Calculated properties

triclinic LaIn₂ScO₆ in P1, triclinic | PBEsol | energy of mixing from In3ScO6 and La3ScO6 in the R-3 structure: 39.44 meV/atom
triclinic La₅InSc₂O₁₂ in P1, triclinic | r2SCAN | energy of mixing from In3ScO6 and La3ScO6 in the R-3 structure: 23.32 meV/atom